Formula  Space group  Case  Theory  Remark  Overall reaction energy per atom removed [eV]
α-AlF3(01-12) at the hexacoordinated surface site  -  reaction Al* + 3 F* + 3 CF3COOH(g) → Al vacancy + Al(CF3COO)3(g) + 3 HF(g) at a top Al atom (originally bonded to 6 F), 1.92 nm² cell  HSE06-D3(BJ)//r2SCAN+rVV10  r2SCAN+rVV10 missed its lab check on which materials etch  5.26
MnCl2 surface with (10-14) orientation  -  reaction Mn* + 2 Cl* + 2 PF3(g) → Mn vacancy + MnCl2(PF3)2(g) at a top Mn atom (originally bonded to 5 Cl), 1.58 nm² cell  RPBE//r2SCAN+rVV10  not checked against measurements  0.98
HfF4 surface with (-111) orientation  -  reaction Hf* + 4 F* + 3 C2H6(g) → Hf vacancy + HfF(C2H5)3(g) + 3 HF(g) at a top Hf atom (originally bonded to 6 F), 1.78 nm² cell  rev-vdW-DF2//r2SCAN+rVV10  r2SCAN+rVV10 missed its lab check on which materials etch  9.63
ZnF2(110) with one added ZnF2 unit  -  reaction Zn* + 2 F* + 2 Si(CH3)3(OCH3)(g) → Zn(OCH3)2(g) + 2 SiF(CH3)3(g) at the added Zn atom (originally bonded to 5 F), 1.65 nm² cell  HSE06-D3(BJ)//r2SCAN+rVV10  r2SCAN+rVV10 missed its lab check on which materials etch  1.91
MgF2 in its bulk form  P42/mnm  etch reaction MgF2(s) + 2 PEt3(g) → MgF2(PEt3)2(g)  RPBE//r2SCAN+rVV10  only r2SCAN+rVV10 has a lab check's verdict  1.66
fluorinated anatase TiO2(101) surface bearing 10.3 F per nm²  -  reaction Ti* + 4 F* + 3 HNMe2(g) → Ti vacancy + TiF(NMe2)3(g) + 3 HF(g) at a top Ti atom (originally bonded to 4 O and 2 F), 1.16 nm² cell  RPBE//r2SCAN+rVV10  r2SCAN+rVV10 missed its lab check on which materials etch  4.37
GaF3(01-12) at its fivefold site  -  reaction Ga* + 3 F* + 2 THF(g) → Ga vacancy + GaF3(THF)2(g) at a top Ga atom (originally bonded to 5 F), 2.01 nm² cell  ωB97M-V//r2SCAN+rVV10  not checked against measurements  2.26
amorphous-state HfOF2  -  reaction Hf* + 4 F* + 2 Zn(C2H5)2(g) → Hf vacancy + HfF2(C2H5)2(g) + 2 ZnF(C2H5)(g) at a top Hf atom (originally bonded to 6 F), 1.39 nm² cell  RPBE//r2SCAN+rVV10  r2SCAN+rVV10 missed its lab check on which materials etch; one site of one small amorphous model  3.03